Simulation summary

monoclinic ZrO2, technetium at the zirconium position (Tc_Zr), charge +1, spin 1, about C1 symmetry, nucleus: Tc with 7 O at 1.92 to 2.17 Å, part of the defect and with the most spin by PBEsol on HSE06 geometries → spin density integrated over the atom's Voronoi cell 1.446 electrons
CoAl [Pm-3m], under a constant hydrostatic pressure of 8 GPa, in tension along [111], other stresses relaxed, stress and strain counted from the hydrostatic state by r2SCAN (remark: run without spin, though a magnetic state lies lower at the highest stress) → Co-Al bond length (most elongated bond of this type) under a tensile strain of 27.5% 3.075 Å, Co-Al bond length (most elongated bond of this type) under a tensile strain of 30% 3.136 Å, Co-Al bond length (most elongated bond of this type) under a tensile strain of 32.5% 3.196 Å
HfN [Fm-3m], Ru on Hf's site at the coherent twin boundary through the cations on (111) by RPBE on r2SCAN geometries (remark: not checked against measurements; the reference site may not be converged; a lower structure may be missing) → E_seg at the site nearest the fault plane, negative for binding -0.206 eV
Hf1 O4 Zr1 [Pc, no. 7], carbon-gallium pair (C_O–Ga_Hf), ordered alloy, ground-state structure in each charge state by HSE06 (remark: its two charges lie on unlike sites or axes; not checked against measurements) → thermodynamic transition level ε(+3/+1) relative to the valence band maximum at a hydrostatic volumetric strain of -1.5% 3.009 eV, thermodynamic transition level ε(+3/+1) relative to the valence band maximum at a hydrostatic volumetric strain of +1.5% 3.099 eV, ε(+3/+1) − E_VBM at -2% biaxial (001) strain 2.757 eV, ε(+3/+1) − E_VBM at +2% biaxial (001) strain 3.305 eV, (+3/+1) charge transition level above the VBM at -1% strain under uniaxial stress along [100] 2.967 eV, (+3/+1) charge transition level above the VBM at +1% strain under uniaxial stress along [100] 3.137 eV
Ir1 Si1 [Pnma, no. 62], one extra Ag atom, Ir-site kick-out, with the displaced Ir kept in the cell by r2SCAN → Ag Bader charge 0.05 e, Ag magnetic moment 0 Bohr magnetons, trace of the relaxation volume tensor 23.0 Å3, closest Ag-Si contact 2.53 Å, closest Ag-Ir contact 2.76 Å
amorphous In-Ga-Zn oxide (In:Ga:Zn = 2:1:3), O atom (neighbours Ga at 1.84 Å (which has 4 O), In at 2.08 Å (6 O), In at 2.17 Å (6 O)), defect-free, quenched sample 6, 1 eV broadening, energy scale calibrated to ZnO's measured peak by r2SCAN with a full core hole (remark: such values missed their lab check; a learned potential made the glass) → oxygen K-edge photoabsorption onset (defined by σ reaching 0.25 Mb) 532.01 eV, centre of gravity of the oxygen K-edge X-ray absorption spectrum over 528–548 eV 538.57 eV, oxygen K-edge absorption peak energy (1st of 3 peaks) 534.0 eV, E_peak (O K-edge XAS, 2nd of 3 peaks) 538.0 eV, E_peak (O K-edge absorption, peak 3 of 3) 543.3 eV
reaction Zr(CH3NCH2)(N(CH3)2)2(Cp)* → Zr(N(CH3)2)2(Cp)* + CH3NCH2* on Al-terminated D023-ZrAl3(110) by rev-vdW-DF2 → Zr-N bond length in the transition state (breaking bond) 3.27 Å, modulus of the imaginary harmonic frequency of the transition structure on a rigid slab 37 cm-1, total net Bader charge of the adsorbed species in the TS geometry -1.77 e, ΔE_ZPE‡ for the forward reaction -0.04 eV
the reaction CH3CH(CH3)CH3* → CH3CH(CH2)CH3* + H* on Al-terminated γ-TiAl(110) precovered with 4.4 Al(CH3) per nm², 1.37 nm² cell by rev-vdW-DF2 (remark: not checked against measurements) → reaction energy with each species adsorbed separately 0.84 eV
interfacial P at coincident Ru(0001)/TaN(0001) (WC type, N-terminated), substitutional solute on the Ru sublattice at 1.0 Å from the interfacial plane, 1.01 nm² per solute, 16:13 supercell matching, rotation 13.9°, in-plane strain in TaN of 2.2% and 2.2% by r2SCAN (remark: not checked against measurements; an idealized interface, with no sites tried inside the TaN) → E_seg relative to a substitutional site in bulk Ru (negative if bound) -0.69 eV
the gas-phase dissociation Ti(vinyl)(NMe2)3⁺ (rearranged) → Ti(NMe2)3 + C2H3⁺ by ωB97M-V//ωB97X-D3(BJ) (remark: not checked against measurements) → D(0 K) 4.47 eV
zinc-blende InP [F-43m], N on P's site next to interstitial H, charge +1, atom: P with 4 In at 2.49 to 2.60 Å, 3.8 Å from the defect by r2SCAN ΔSCF (remark: such values missed their lab check, which had only other elements; one k-point can split like atoms by about 0.3 eV) → EB(P 2p) − EB(P 2p, perfect crystal) 0.42 eV, initial-state component of the phosphorus 2p XPS chemical shift, referenced to the defect-free host 0.44 eV, final-state contribution to the P 2p core-level shift relative to the perfect crystal -0.02 eV
wurtzite AlN [P63mc], Tc on Al's site, charge -1, spin 5/2, about C3v symmetry, nucleus: N with 4 Al at 1.89 to 1.90 Å, 3.16 Å from the atom with the most spin by PBEsol on HSE06 geometries → isotropic part of the nitrogen-14 hyperfine tensor 2.72 MHz, nitrogen-14 anisotropic hyperfine parameter (A∥ − a)/2 0.37 MHz, ¹⁴N NQCC -0.04 MHz, spin density integrated over the atom's Voronoi cell 0.037 electrons